Simulation summary

1. bare Pt(111), reaction [C4H9S]* + Ru(tmm)(CO)3 → [C4H9S]Ru(tmm)(CO)2* + CO (Ru(tmm)(CO)3 = tricarbonyl(trimethylenemethane)ruthenium) at a full inhibitor layer of butanethiol (bound by BuSH → C4H9S* + ½ H2; 5.4 per nm²), less one molecule per cell,, 1.67 nm² cell, gas at 10 Pa: transition-state theory on r²SCAN+rVV10 (remark: not checked against measurements; from a constrained structure, not a true saddle; the true top may be higher; with estimated vibrations) log₁₀ of the net reaction rate per surface site (s⁻¹) at 150 °C, side reactions ignored -27.2, log₁₀ of the net reaction rate per surface site (s⁻¹) at 250 °C, side reactions ignored -22.4, log₁₀ of the net reaction rate per surface site (s⁻¹) at 350 °C, side reactions ignored -19.1
2. amorphous indium gallium oxide with an atomic In:Ga ratio of 2:1, O atom (bonded to 4 In; 3.23 Å from the defect) at interstitial H (charge -1; as H on metal; nearest metals In at 1.9 Å, In at 1.9 Å, Ga at 2.5 Å, Ga at 2.6 Å and In at 3.2 Å): r2SCAN meta-GGA (remark: such values missed their lab check; a learned potential made the glass; usually not the lowest form at this charge; includes a lasting rearrangement of the glass) oxygen-17 quadrupolar coupling C_Q 2.22 MHz, electric field gradient asymmetry parameter 0.48
3. the gas-phase dissociation CH2FCF3 → CH2FCF2 + F, parent molecule: 1,1,1,2-tetrafluoroethane: r²SCAN-D4//ωB97X-D3(BJ) (remark: not checked against measurements) bond dissociation energy (BDE) at 0 K 5.21 eV
4. gaseous NbF2Cl3, name: trichlorodifluoroniobium: PBE0-D3(BJ)//ωB97X-D3(BJ) (remark: not checked against measurements) vertical ionization potential 11.99 eV, adiabatic IP 10.50 eV, EA (vertical) 1.96 eV, EA_adiab 3.01 eV, vertical photodetachment energy of the anion 3.41 eV
5. gaseous GeClBr2, name: dibromochlorogermyl radical: binary-encounter-Bethe (BEB) theory on Hartree-Fock orbitals with an ωB97M-V threshold (remark: not checked against measurements) total cross section for ionization by electron impact at 10 eV 0.0771 Å², total cross section for ionization by electron impact at 12 eV 0.350 Å², total cross section for ionization by electron impact at 15 eV 2.27 Å², total cross section for ionization by electron impact at 20 eV 5.89 Å², total cross section for ionization by electron impact at 30 eV 10.3 Å², total cross section for ionization by electron impact at 50 eV 13.3 Å²
6. a free-standing (100) film of 6 cation layers cut from monoclinic (P21/c) ZrO2, at +1.5% biaxial strain, bare: r²SCAN+rVV10 (remark: not checked against measurements) average cation Bader charge in cation layer 1 from the surface (averaged over both surfaces) 2.58 e, average cation Bader charge in cation layer 2 from the surface (averaged over both surfaces) 2.66 e, average cation Bader charge in cation layer 3 from the surface (averaged over both surfaces) 2.67 e
7. rhodium (space group Fm-3m), isolated 1.76 nm thick (111) slab, 8 atomic layers thick, top surface covered by an ordered oxygen overlayer at 8 atoms nm⁻²: PBEsol on rescaled r²SCAN geometries (remark: this method missed its lab check on elements' work functions) mean work function φ (upper and lower surfaces) 5.67 eV
8. ruthenium aluminide (space group Pm-3m), (430) surface, unreconstructed stepped surface with (110) terraces, edge termination ranked second in stability by PBEsol at midpoint chemical potentials, minimum coordination number 8 (on Ru), Al-deficient by 0.5 atoms per period vs. bulk and terraces: RPBE on rescaled PBEsol geometries (remark: not checked against measurements) E_surf (chemical potentials midway between the pure elements' limits) 2.4 J m-2
9. bare Si(001) slab with the (2×1) reconstruction, band of the antisymmetric Si-H stretch of SiH2 bonded to C and Ge (one mode per cell) at the reacting site after the step SiH3CH3(g) → SiH2CH3* + H* (at neighbouring atoms of two dimers in one row (bare Si and bare Ge)), supercell cross-section 2.4 nm²: rev-vdW-DF2 (remark: not checked against measurements; the product may have lower forms) IR intensity per cell with the field normal to the surface 3.2 km/mol
10. gas-phase dissociation BH2(OSiMe3) → BH(OSiMe3) + H: PBE0-D3(BJ)//ωB97X-D3(BJ) (remark: not checked against measurements) bond dissociation energy (BDE) at 0 K 4.16 eV
11. IrCl* dissociation into Ir* + Cl* over Si-terminated IrSi(011) (axis order b < a < c): r²SCAN+rVV10//rev-vdW-DF2 (remark: this method puts whole depositions too far uphill) energy change of the surface reaction, each species adsorbed on its own 0.04 eV
12. reaction (MeCp)* + O* → cyclo[C(CH2)CHCHCHCH]* + OH* on Ir(111): harmonic transition-state theory on rev-vdW-DF2 (remark: this method missed its lab check on barriers; the barrier may be too low, as DFT didn't follow the whole path) lg(kf/s⁻¹) at 200 °C, site-normalised, unit coverages 2.5, lg(kf/s⁻¹) at 300 °C, site-normalised, unit coverages 4.3, lg(kf/s⁻¹) at 400 °C, site-normalised, unit coverages 5.6, log10 of the site-normalized backward rate constant in s⁻¹ at unit coverages, 300 °C 2.1
13. NO(ads) layer on hex-MoSi2(10-11) (Si-term.), cell cross-section 1.07 nm^2: r²SCAN+rVV10//rev-vdW-DF2 (remark: not checked against measurements; the surface itself rearranges; at best metastable in rev-vdW-DF2; may be too high, as it was run without spin) mean energy of adsorption per adsorbed species at 4.7 nm⁻² (more negative = stronger binding, zero = unbound) -2.40 eV, mean energy of adsorption per adsorbed species at 6.6 nm⁻² (more negative = stronger binding, zero = unbound) -2.15 eV
14. gaseous SeOF4, name: tetrafluorooxoselenium: binary-encounter-Bethe (BEB) theory on Hartree-Fock orbitals with an ωB97M-V threshold (remark: not checked against measurements) maximum total electron-impact ionization cross section 7.35 Å², electron energy at the peak of the ionisation cross section 121 eV
15. a 6-atom Au cluster on monolayer h-BN, lowest heaped or upright form: r²SCAN+rVV10 minimum Au–Au distance within the cluster 2.59 Å, shortest bond length to surface N 2.62 Å, overall charge state of the cluster from Bader charge analysis -0.11 e, net spin magnetisation of the cluster by Hirshfeld partitioning 0.0 Bohr magnetons, adhesion energy of the cluster to the support, without cluster relaxation energy (positive = attractive) 1.16 eV
16. In2O3 with an amorphous structure, In atom (with a share of the trapped electrons; neighbours O at 2.07, 2.12, 2.20, 2.39 and 2.51 Å; nearest metal In at 2.87 Å; 1.84 Å from the defect) at an O vacancy (charge 0; the missing O was bonded to 4 In; nearest metals In at 1.6 Å, In at 1.8 Å, In at 2.2 Å, In at 2.5 Å and In at 3.6 Å): LAK ΔSCF on r²SCAN geometries (remark: not checked against measurements; a learned potential made the glass) In 3d binding energy relative to the average for indium in the defect-free film -0.29 eV
17. amorphous indium gallium oxide with an atomic In:Ga ratio of 1:1, Ga atom (bonded to 4 O; 3.98 Å from the defect) at an O vacancy holding one H (charge +1; as H on metal; the missing O was bonded to 2 In and 1 Ga; nearest metals Ga at 1.7 Å, In at 2.1 Å, In at 2.8 Å, Ga at 3.1 Å and Ga at 3.2 Å): r2SCAN meta-GGA (remark: such values missed their lab check; a learned potential made the glass) nuclear quadrupole coupling constant C_Q of ⁷¹Ga -9.3 MHz, electric field gradient asymmetry parameter 0.38
18. the gas-phase reaction InCl2(OH) → InCl(OH) + Cl: a collision-limit estimate on PBE0-D3(BJ) (remark: not checked against measurements) log10 k∞ (s⁻¹), upper bound, 200 °C -22.5, log10 k∞ (s⁻¹), upper bound, 300 °C -15.7, log10 k∞ (s⁻¹), upper bound, 400 °C -10.9
19. monoclinic (P21/c) ZrO2 with S on 3.12% of the anion sites, fully relaxed Zr32O62S2 supercell: HSE06 hybrid DFT tr(ε^S)/3 (static, relative) 20.7, ε_min^S (static, smallest principal value) 17.2, intermediate principal static dielectric constant at constant strain 21.6, highest principal static relative permittivity at constant strain 23.2
20. pre-reactive complex for MoF6 + Si(NH2)4 → Mo(NHSi(NH2)3)F5 + HF (gas phase), singlet; second reactant: a molecular model of an amino group; surface modeled: silicon nitride: r²SCAN-D4//ωB97X-D3(BJ) (remark: not checked against measurements) relative enthalpy at 298 K (vs. separated reactants) -61.4 kJ/mol
21. 4H-silicon carbide (space group P63mc), B substitutional on C, 4H structure, k site of the C sublattice, charge-neutral, 1 unpaired spin, 1E20 defects/cm3: r²SCAN + T-matrix and Boltzmann transport (remark: this method missed its lab check; leaves out scattering by the defect's spin or reorientation; rough, as its electronic state depends on the k-points; the force constants are rough) mode-averaged phonon-defect scattering rate at ν = 2 THz 0.57 ns⁻¹, mode-averaged phonon-defect scattering rate at ν = 3 THz 3.1 ns⁻¹, mode-averaged phonon-defect scattering rate at ν = 4 THz 11 ns⁻¹, mode-averaged phonon-defect scattering rate at ν = 6 THz 81 ns⁻¹, mode-averaged phonon-defect scattering rate at ν = 8 THz 100 ns⁻¹, mode-averaged phonon-defect scattering rate at ν = 12 THz 71 ns⁻¹
22. the reaction TiI4* → TiI3* + I* on Al-terminated γ-TiAl(110): harmonic transition-state theory on rev-vdW-DF2 (remark: this method missed its lab check on barriers; an adsorbed state has a lower form, perhaps behind a barrier; DFT didn't follow the whole path) log10 of the forward rate coefficient in s⁻¹ at 200 °C 10.5, log10 of the forward rate coefficient in s⁻¹ at 300 °C 10.8, log10 of the forward rate coefficient in s⁻¹ at 400 °C 10.9
23. CH3CH(CH3)OH on Cu(111): RPBE//rev-vdW-DF2 (remark: the same calculation in rev-vdW-DF2 missed its lab check) ΔE_ads (negative for stable adsorption) 0.18 eV, formation energy relative to CH4(g), H2O(g) and H2(g) 2.77 eV
24. N on O's site in amorphous In-Ga-Zn oxide (In:Ga:Zn = 2:1:3), at an O site originally bonded to Ga at 1.86 Å, Zn at 1.99 Å, Zn at 2.07 Å, In at 2.24 Å, Fermi level at the conduction band minimum, against ½N2 and ½O2: HSE06 (relaxed in HSE06) (remark: a learned potential made the glass; not checked against measurements, and a related check on crystals missed; one site in one model) formation energy at charge +1 5.79 eV, formation energy at charge 0 4.84 eV, formation energy at charge -1 3.31 eV
25. cubic Laves phase Cr2Ti, single-crystalline, (111) top surface, in-plane current with I ⟂ [10-1], specularity parameter p = 0 at all surfaces: r²SCAN + a Boltzmann size-effect model (remark: not checked against measurements; its bulk resistivity comes from a calculation that missed its lab check) electrical resistivity as a 5 nm thin film at 295 K 26.0 μΩ cm, electrical resistivity as a 10 nm thin film at 295 K 20.2 μΩ cm, electrical resistivity as a 20 nm thin film at 295 K 17.1 μΩ cm
26. rock salt GaN with Ca on 4.17% of the cation sites and Ti on 4.17% of the cation sites, stress-free, one quasi-random Ga44Ca2Ti2N48 cell: r²SCAN+rVV10 (remark: not checked against measurements) lattice parameter a 4.243 Å
27. the gas-phase dissociative ionization e⁻ + Mo(NH2)3 → Mo(NH2)2 + NH2⁺ + 2 e⁻: ωB97M-V//ωB97X-D3(BJ) (remark: not checked against measurements) thermochemical threshold at 0 K 14.71 eV
28. the reaction CH3CH2CH2CH* → CH3CH2CH2C* + H* on Si-terminated C54-TiSi2(111): rev-vdW-DF2 (remark: this method missed its lab check) forward barrier Ea,fwd, referenced to the adsorbed reactant 0.57 eV
29. α-quartz SiO2(0001) slab with 3.5 HF adsorbed per nm² of its initially bare, Si–O–Si-bridged face, removal of one surface atom as H2O(g), 1.44 nm^2 surface supercell: RPBE//r²SCAN+rVV10 (remark: not checked against measurements; a rebuilt layer, which a real surface needn't reach; an upper bound) removal energy of the most easily removed site found, with surface species providing any ligands 1.06 eV
30. the reaction Mo(NH3)Cl3* → Mo(HCl)(NH2)Cl2* on Mo/N-terminated β-Mo2N(001): optB88-vdW//rev-vdW-DF2 (remark: this method puts whole depositions too far uphill) energy change of the surface reaction, each species adsorbed on its own 1.28 eV
31. SiO2 on strained Si0.75Ge0.25(110), lattice-matched in-plane to Si, Si dangling bond (backed by three Si, a centre of the Pb family) with added H near the interface, z = 0.8 Å into Si0.75Ge0.25, with z = 0 at interface 2: r2SCAN meta-GGA (remark: one site in one model; a lower structure may be missing; the same calculation in HSE06 missed its lab check) energy change upon passivation, with atoms supplied by or released as H2 molecules and the Fermi energy at the center of the Si0.75Ge0.25 bandgap (negative when exothermic) -1.03 eV
32. interstitial H near the interface of SiO2 on the polar faces of 4H-SiC, 1.0 Å into the 4H-SiC from interface 1, the Si face, (0001), of 4H-SiC against SiO2, bonded to 1 C + 1 Si at charge +1, bonded to 3 Si at charge -1: HSE06 hybrid DFT (remark: one site in one model; its depth differs with its charge; this method missed its lab check; includes rebonding) ΔQ = (Σ mi ΔR_i²)^½ between charge states +1 and -1 4.6 amu^½ Å